{"compound": "α-NiMoO4", "space_group": "C2/m", "system": "H substituting for O (site 5 of 5), 1 in 16", "method": "r²SCAN", "substitution energy E_sub [eV]": 3.74}
{"compound": "orthorhombic CaCuPtO4", "space_group": "#74", "system": "Ag at the Cu position, 1 out of 4", "method": "PBEsol", "remark": "doubtful: the moment doesn't fit the electron count, so bands are partly filled on this k-mesh", "589 nm reflectivity [%]": 19.06, "real part of the complex refractive index at 589 nm": 2.418, "extinction coefficient κ (λ = 589 nm)": 0.517, "real part of the complex refractive index at 193 nm": 1.917, "extinction coefficient κ (λ = 193 nm)": 1.527}
{"compound": "Ni3PtCu12", "space_group": "Im-3m", "method": "BEEF-vdW", "calculated band gap Eg [eV]": 0.00}
{"compound": "cubic HfIrCuAl", "space_group": "#216", "system": "(110) surface plane, 6.6 Å thick film", "method": "HSE06", "calculated band gap Eg [eV]": 0.00}
{"compound": "hexagonal HfZrNbN3", "space_group": "#187", "method": "r²SCAN", "lattice constant a [Å]": 3.097, "unit cell dimension c [Å]": 16.48}
{"compound": "monoclinic TiSi3C4", "space_group": "#8", "method": "PBEsol+DMFT", "largest long-lived d-shell local moment in the paramagnetic state [μ_B]": 0.019, "highest instantaneous on-site magnetic moment of the d electrons [μ_B]": 1.441}
{"compound": "trigonal MnSeTe", "space_group": "#156", "system": "freestanding sheet, number of layers: 3", "method": "r2SCAN+rVV10", "net magnetic moment μ [Bohr magnetons per atom]": 1.02}
{"compound": "trigonal Hf4S3Se4Te", "space_group": "#156", "system": "Lu at the Hf position (site 2 of 4), 1 out of 12", "method": "optB88-vdW", "density of states N(E) averaged over approximately EF ± 0.4 eV [states/eV per atom]": 0.159}
{"compound": "trigonal NiAl5", "space_group": "#164", "method": "MEAM (force field)", "remark": "without LO-TO splitting", "highest Γ-point phonon frequency [cm-1]": 363}
{"compound": "tetragonal Rh2NiGa3", "space_group": "#123", "method": "MACE-MPA-0 (machine-learned potential)", "lowest q = 0 optical phonon frequency ν_opt (minus sign if imaginary) [cm-1]": 76.48}
{"compound": "TaNbN2", "space_group": "P3m1", "system": "Ti substituting for Nb (site 4 of 4), 8.33% Ti", "method": "r2SCAN+SOC", "density of states N(E) averaged over approximately EF ± 0.4 eV [states/eV per atom]": 0.209}
{"compound": "tetragonal In9SnBi2", "space_group": "#123", "system": "neutral In on the Bi site, cell size N_atoms = 24", "method": "HSE06", "remark": "doubtful: the cells may differ in a second way, such as a distortion that only some of them made, so their differences needn't come from the stated change", "density of states N(E) averaged over approximately EF ± 0.4 eV [states/eV per atom]": 0.414}
{"compound": "tetragonal HfMoN", "space_group": "#129", "system": "(101) surface plane, 8.8 Å thick film", "method": "optB88-vdW", "remark": "doubtful: it includes the strain energy of another functional's geometry", "specific surface energy [J/m^2]": 3.47}
{"compound": "triclinic H4AlInCl10", "space_group": "#1", "method": "r2SCAN+D3(BJ)", "remark": "doubtful: it includes the strain energy of another functional's geometry", "excess enthalpy over a mechanical mixture of P1 H2AlCl5 and P1 H2InCl5 [meV/atom]": -0.339}
{"compound": "trigonal Ga3Al3P4As2", "space_group": "#156", "system": "neutral Al vacancy (site 3 of 3), cell size N_atoms = 48", "method": "LDA", "largest local spin magnetic moment μ_spin [μ_B]": 0.180}
{"compound": "monoclinic YHf5N6", "space_group": "#12", "system": "(010) surface plane, 9.6 Å thick film", "method": "HSEsol", "density of states N(E) averaged over approximately EF ± 0.2 eV [states/eV per atom]": 0.336}
{"compound": "tetragonal Ag4Cu", "space_group": "#139", "system": "neutral Ag on the Cu site, 25-atom host supercell, Cu-rich regime", "method": "r2SCAN+SOC", "E_form [eV]": -0.10}
{"compound": "Ga3TeSeS", "system": "sheet", "method": "r2SCAN+D4", "remark": "doubtful", "EA [eV]": 3.53}
{"compound": "Ca3Pt2Au", "space_group": "Cmmm", "system": "(100) surface, 4.9 Å film", "method": "PBEsol", "density of states N(E) averaged over approximately EF ± 0.2 eV [states/eV per atom]": 0.220}
{"compound": "monoclinic BiSb5SeTe8", "space_group": "#8", "system": "freestanding sheet, number of layers: 2", "method": "HSEsol", "calculated minimum direct band gap [eV]": 0.754}
{"compound": "monoclinic CsRbTe3", "space_group": "#9", "system": "neutral interstitial Rb, cell size N_atoms = 30", "method": "r²SCAN", "calculated widest DOS gap near the Fermi level EF [eV]": 0.656, "calculated energy gap between occupied and unoccupied states [eV]": 0.000}
{"compound": "Y2Au3Zn4Al", "space_group": "P-4m2", "system": "Ag substituting for Zn (site 3 of 3), 1 in 16", "method": "PBEsol", "density of states N(E) averaged over approximately EF ± 0.4 eV [states/eV per atom]": 0.466}
{"compound": "trigonal BaOsFeO6", "space_group": "#149", "method": "PBEsol", "remark": "doubtful", "formation energy from the elements [eV atom⁻¹]": -1.67}
{"compound": "rhombohedral Sb2S2Te", "space_group": "#166", "system": "freestanding sheet, 1-layer", "method": "PBEsol+D3", "calculated minimum direct band gap [eV]": 1.235}
{"compound": "orthorhombic ScCuZrSe4", "space_group": "#74", "system": "Hf at the Sc position, 1 out of 4", "method": "HSE06", "calculated widest DOS gap near the Fermi level EF [eV]": 0.294, "calculated energy gap between occupied and unoccupied states [eV]": 0.000}
{"compound": "tetragonal TaCo2Ni", "space_group": "#119", "method": "PBEsol", "C12 [GPa]": 220.1, "C13 [GPa]": 188.6, "C33 [GPa]": 379.1, "C44 [GPa]": 148.4, "largest local spin magnetic moment μ_spin [μ_B]": 0.900, "Poisson's ratio (Voigt–Reuss–Hill average)": 0.298}
{"compound": "CuAl2-type FeSn2", "system": "Nb at the Fe position, 1 out of 8", "method": "PBEsol+DMFT", "remark": "not the ground state", "largest long-lived d-shell local moment in the paramagnetic state [μ_B]": 1.740, "highest instantaneous on-site magnetic moment of the d electrons [μ_B]": 2.265}
{"compound": "rhombohedral VAl2B2O7", "space_group": "#155", "system": "W at the vanadium position, 1 out of 4", "method": "HSE06", "remark": "doubtful: it includes the strain energy of another functional's geometry", "substitution energy E_sub [eV]": 6.95}
{"compound": "YSb7", "space_group": "Pm", "system": "far pair", "method": "HSE06", "calculated energy gap between occupied and unoccupied states [eV]": 0.000}
{"compound": "Sr8Ag", "space_group": "I4/mmm", "method": "TM", "remark": "doubtful: it includes the strain energy of another functional's geometry", "formation energy from the elements [eV atom⁻¹]": 0.06}
{"compound": "tetragonal ScPd5Zn4", "space_group": "#123", "system": "(101) surface plane, 9.3 Å thick film", "method": "LDA", "remark": "doubtful", "density of states N(E) averaged over approximately EF ± 0.2 eV [states/eV per atom]": 0.353}
{"compound": "Cr2Pd2C", "space_group": "R-3m", "system": "(10-11) surface, 9.6 Å film", "method": "r²SCAN", "remark": "doubtful: the reference from which the result counts may be unsound", "specific surface energy [J/m^2]": 1.28}